Computed values

Fe$_{2}$Al (space group No. 164) by HSE06 -> softest optical mode frequency at q = 0 (negative if unstable) 155.1 1/cm
CoCuAl (space group P3m1) by r2SCAN -> softest optical mode frequency at q = 0 (negative if unstable) 70.94 1/cm
wurtzite InN, biaxial ε$_{∥}$ = +2.25%, (0001) plane by WC -> softest optical mode frequency at q = 0 (negative if unstable) 87.97 1/cm
LaCe$_{5}$IrSe$_{2}$ (space group No. 38) by MACE-MPA-0 (machine-learned potential) -> softest optical mode frequency at q = 0 (negative if unstable) 33.01 1/cm
Cd$_{3}$Hg$_{3}$Se$_{5}$Te (space group No. 156) by r2SCAN -> softest optical mode frequency at q = 0 (negative if unstable) 15.13 1/cm
Pb$_{2}$Y$_{2}$ZnW$_{2}$O$_{12}$ (space group No. 148) by MACE-MPA-0+D3(BJ) (machine-learned potential) -> softest optical mode frequency at q = 0 (negative if unstable) 55.57 1/cm
V$_{7}$Ge (space group No. 139) by PET-OMat-S (machine-learned potential) -> softest optical mode frequency at q = 0 (negative if unstable) 114.2 1/cm
ScSbSe$_{3}$, two-dimensional crystal by r2SCAN -> softest optical mode frequency at q = 0 (negative if unstable) 54.19 1/cm
Hf$_{5}$AlRh$_{4}$ (space group No. 123) by PET-OMat-S (machine-learned potential) -> softest optical mode frequency at q = 0 (negative if unstable) 39.03 1/cm
MoCr4Zn (space group F-43m) by PET-OMat-S (machine-learned potential) -> softest optical mode frequency at q = 0 (negative if unstable) 170.4 1/cm
Al$_{5}$N$_{3}$As$_{2}$ (space group No. 160) by PET-OMAD-S (machine-learned potential) -> softest optical mode frequency at q = 0 (negative if unstable) 20.15 1/cm
UIrSi$_{2}$ (space group No. 71) by r2SCAN (remark: doubtful) -> softest optical mode frequency at q = 0 (negative if unstable) 68.29 1/cm